Computed values

| Crystal | Space group | Method | NN Zr–Zr separation [Å] | Nearest-neighbour bond length d(Zr–Ti) [Å] | Nearest-neighbour bond length d(Sc–Zr) [Å] |
|---|---|---|---|---|---|
| ScZr4Ti | P-1, No. 2 | r2SCAN | 2.93 | 2.98 | 3.04 |